Computed values

gaseous chlorosilane (SiH3Cl), Cl atom (bonded to Si), isolated molecule by CCSD(T) with a fixed core hole on r²SCAN+rVV10 geometries → Cl 2p3/2 binding energy shift relative to Cl bonded to H in gas-phase HCl -1.11 eV
Sr atom dissolved interstitially in amorphous Ta2O5, Fermi level at mid-gap by HSE06 on r²SCAN geometries (remark: not checked against measurements; a learned potential made the glass) → q of the most stable charge state 2 e
amorphous ternary oxide containing indium and zinc in a mole ratio of 2 to 1, Zn atom (with a share of the trapped electrons; neighbours O at 1.90, 1.94 and 2.19 Å; nearest metal In at 2.72 Å; 1.76 Å from the defect) at an O vacancy with one H 3.8 Å away (charge -1; as H on metal; the missing O was bonded to 3 In and 1 Zn; the metals nearest to the vacant site are Zn at 1.8 Å, In at 1.8 Å, In at 2.2 Å, Zn at 2.9 Å and In at 3.2 Å) by LAK ΔSCF on r²SCAN geometries (remark: not checked against measurements; a learned potential made the glass; it may ionize in a larger cell; metals trap two of the electrons, and in HSE06 such forms are almost never as stable as charge +1; without the cell's charged background, about 0.2 eV higher per unit of positive charge) → core-electron binding energy shift ΔCEBE of Zn 2p from the Zn mean in the defect-free film -0.07 eV
diamond cubic Si [Fd-3m], Bi on Si's site next to interstitial C, net spin 0 μB at charge +1 and 1 μB at charge 0, in a metastable form at charge 0 by DD-r²SCAN (remark: such values missed their lab check) → reorganisation energy λ for q = +1, starting at the q = 0 equilibrium geometry 0.14 eV, Huang–Rhys S of the final charge state +1 after a vertical transition at the geometry of charge state 0 6.7, effective phonon energy ħΩ in charge state +1, along the +1/0 configuration coordinate 21 meV, reorganisation energy λ for q = 0, starting at the q = +1 equilibrium geometry 0.11 eV, Huang–Rhys S of the final charge state 0 after a vertical transition at the geometry of charge state +1 4.9, effective phonon energy ħΩ in charge state 0, along the +1/0 configuration coordinate 23 meV